Calculated properties

With B3LYP-D4/C-PCM with 12 explicit outer waters, we obtain for the [Zn(C6H18N4)(H2O)2]2+ cation in aqueous media (octahedral, singlet, ligand bound by 4 amine N; ligand, in any protonation state: triethylenetetramine) a dav(Zn–N_amine) of 2.153 Å, a mean Zn–O(water) bond distance of 2.300 Å, a number of H-bonds donated to outer-shell waters of 7 and a number of hydrogen bonds accepted from outer-sphere water molecules of 2.